Calculated properties

## NaO (Immm), (010) surface, 19.4 Å film
HISS results
ionization energy: 5.45 eV

## Zr3Nb3Sn2Pb (P-62m)
HSE06 hybrid DFT results
volume per atom: 21.2 Å^3/atom

## NbSe5, sheet
r2SCAN meta-GGA results
remark: doubtful
work function: 4.37 eV

## tetragonal Fe<sub>2</sub>B (No. 140), gallium-for-iron substitution, 1 in 16
HSE06 hybrid DFT results
density of states within about 0.4 eV of the Fermi energy: 0.279 states/eV per atom
spin polarization around the Fermi energy: -14.88 %
total spin moment m<sub>s</sub> of the cell: 38.76 μB
maximum local spin moment: 2.909 μB

## In<sub>9</sub>Rh<sub>2</sub>Ba (No. 191), mercury-for-indium substitution (10-fold site), 1 in 18
HISS results
density of states within about 0.4 eV of the Fermi energy: 0.187 states/eV per atom

## (001)-oriented Rh<sub>4</sub>Ir<sub>5</sub> surface (No. 71), 11.4 Å film
HSE06 hybrid DFT results
work function: 5.63 eV

## Ta<sub>2</sub>SrBa<sub>5</sub>N<sub>6</sub> (No. 38)
HSE06 hybrid DFT results
crystallographic density D<sub>x</sub>: 6.375 g/cc
mean nearest-neighbour (NN) spacing: 2.289 Å
length of lattice vector a: 5.865 Å
b-axis lattice constant: 9.376 Å
unit-cell edge length c: 11.56 Å
average distance d<sub>avg</sub> from Sr to the 4 nearest atoms: 2.887 Å

## MgCd6SeTe6 (R3m), neutral Cd vacancy (site 4 of 6), 42-atom cell
r2SCAN meta-GGA results
mean radial displacement of the defect's first coordination shell (positive outward): -0.248 Å
maximum host-atom displacement: 0.290 Å

## BiCsO<sub>2</sub> (No. 15), antimony-for-bismuth substitution, 1 in 8
PBEsol0 results
calculated maximum gap around the Fermi energy: 3.898 eV
calculated HOMO-LUMO energy gap ΔE<sub>HL</sub>: 3.898 eV

## GaAl<sub>2</sub>Cd<sub>3</sub>As<sub>3</sub>Se<sub>3</sub> (No. 8)
r2SCAN+D4 results
calculated band gap: 1.31 eV

## AuCuAgI<sub>4</sub> (No. 5)
r2SCAN meta-GGA results
density of states within about 0.4 eV of the Fermi energy: 0.719 states/eV per atom
alloy formation enthalpy from the I-4 parent compounds AgCu<sub>2</sub>I<sub>4</sub> and AgAu<sub>2</sub>I<sub>4</sub>: -1.651 meV per atom

## AlB<sub>3</sub>P<sub>2</sub>As<sub>2</sub> (No. 156), neutral arsenic monovacancy (3-fold site), 32-atom cell, from the pure elements
r2SCAN+D4 results
remark: doubtful: it includes the strain energy of another functional's geometry
ΔE<sub>f</sub>: 2.90 eV

## V3Al (Pm-3n), Ag substituting for Al, 1 in 8
PBEsol+DMFT results
maximum long-time d-shell magnetic moment in the paramagnetic phase: 0.443 μB
maximum short-time (τ = 0) d-shell moment: 1.958 μB

## Ga<sub>6</sub>P<sub>5</sub>Sb (No. 156), zinc-for-gallium substitution (site 3 of 6), 1 in 18
r2SCAN meta-GGA results
substitution energy: 0.36 eV

## Ta<sub>2</sub>Se (No. 129)
vdW-DF-cx results
density of states within about 0.4 eV of the Fermi energy: 0.588 states/eV per atom

## GaAl<sub>3</sub>Mg<sub>2</sub>Ge<sub>2</sub>N<sub>8</sub> (No. 8)
DFT (PBEsol) results
volume per atom: 11.3 Å^3/atom